Computed values

Calculations on F diffusion along the coincidence interface of Cu(111) with β-Si3N4(0001) (matched at 9:1 surface cells, rotated by 0°, Si3N4 strained by -0.3% and -0.3%) with PBEsol (remark: the same calculation in r2SCAN missed its lab check; an idealized interface) yield a segregation energy from its most stable site in bulk Cu (negative if bound) of -2.21 eV. Calculations on a pair made of a B-for-Si substitution and a B-for-Si substitution (BSi–BSi) in hafnium silicate [I4₁/amd] (charge -1, spin 1/2, about C1 symmetry, nucleus: B with 4 O at 1.44 to 1.63 Å, part of the defect, 1.63 Å from the atom with the most spin) with HSE06 (remark: this charge is never the stable one; in a test radical the isotropic part was over 25% off the all-electron value) yield an isotropic ¹¹B hyperfine coupling a of -13.1 MHz and an axial ¹¹B hyperfine coupling b (A∥ = a + 2b) of 2.82 MHz. Calculations on a free-standing (101) film of 6 cation layers cut from anatase (I41/amd) TiO2 (2×1 cell, bare, doped with 2 Nd for Ti and 1 O vacancy per 39 Å² cell, dopants in the middle layers) with LDA on r2SCAN+rVV10 geometries (remark: not checked against measurements) yield a solution energy (taking up hexagonal Nd2O3 and giving off rutile TiO2) of 0.962 eV per Nd and a magnitude of the change on doping in the vacuum-level step of 0.40 eV. Calculations on Cl at a vacancy trap on the C sublattice of dimolybdenum carbide [Pbcn] (Cl coordinated by 6 Mo, vacancy formation energy included, Cl from HCl releasing H₂, removed C referenced to elemental C) with r2SCAN+rVV10 on rescaled r2SCAN geometries (remark: not checked against measurements) yield a solution energy (without zero-point energy) of 5.27 eV and a solution energy (with zero-point energy from r2SCAN) of 5.28 eV. With LAK on r2SCAN geometries, we obtain for an In atom (bonded to 6 O; 2.68 Å from the defect) at an O vacancy holding two H (charge +2; as one H on metal and a hydroxyl; the missing O was bonded to 2 In and 2 Zn; nearest metals Zn at 1.8 Å, In at 2.4 Å, In at 2.4 Å, Zn at 2.8 Å and Zn at 3.6 Å) in amorphous In-Zn oxide (In:Zn = 1:5) (remark: such values missed their lab check, which had only other elements; a learned potential made the glass; the sign means little, as η is near 1) a quadrupole coupling C_Q of ¹¹⁵In of -184 MHz. With PBEsol on r2SCAN+rVV10 geometries, we obtain for the Mn-for-Ti substitution complexed with V_O at a tetragonal BaTiO₃ 180° DW (wall plane (100)) (coherently strained to SrTiO₃ in the ab plane, complex in the 0 charge state occupying (0.5, 0.5, 0.5) and (0.5, 0.5, 0) of the nonpolar parent structure, one every 65 Å² of wall, wall moves with no bowing or kinks allowed) (remark: not checked against measurements; one structure has almost no gap; the spin state differs between the structures; the defect partly reverses its neighbours) a barrier for the wall to step through the defect (easier direction) of 0.131 eV, a barrier for the wall to step through the defect (harder direction) of 0.138 eV, a highest overall climb for the wall to pass the defect (easier direction) of 0.382 eV and a highest overall climb for the wall to pass the defect (harder direction) of 0.385 eV. Calculations on a surface Ge atom (bonded to 3 Ge, and to N of the adsorbate; 0.5 Å below the adsorbate-free surface's top heavy atom; one of 2 alike) beside the adsorbed product of the step Ti(NMe2)4 → Ti(NMe2)3* + NMe2* on bare (100)-oriented germanium surface with asymmetric dimers in a primitive (2×2) pattern (coverage = 0.78/nm2) with r2SCAN ΔSCF on r2SCAN+rVV10 geometries (remark: its lab check passed, but had no case like this; a 3p hole stands in for the 3d one; the product may have lower forms) yield a core-level Ge 3d5/2 binding energy (from the vacuum level of the adsorbate-free surface, calibrated to one measured line) of 33.89 eV, a core-level Ge 3d5/2 binding-energy shift (relative to the substrate's own line) of 0.09 eV, an initial-state part of the Ge 3d5/2 shift (relative to the substrate's own line) of -0.05 eV and a final-state (screening) part of the Ge 3d5/2 shift (relative to the substrate's own line) of 0.14 eV. Calculations on an O atom (bonded to 3 Ga; 2.86 Å from the defect) (the lower in shift of 2 such) at interstitial H (charge +1; as a hydroxyl; nearest metals Ga at 2.3 Å, Ga at 2.4 Å, Ga at 2.4 Å, Ga at 2.5 Å and Ga at 2.9 Å) in Ga₂O₃ with an amorphous structure with r2SCAN (remark: not checked against measurements; a learned potential made the glass; without the cell's charged background, about 0.2 eV higher per unit of positive charge; with the core hole its sign may differ) yield an initial-state O 1s binding-energy shift (relative to its element's mean in the defect-free film) of -0.05 eV and an initial-state O 1s binding-energy shift (relative to the same atom without the defect) of 0.09 eV.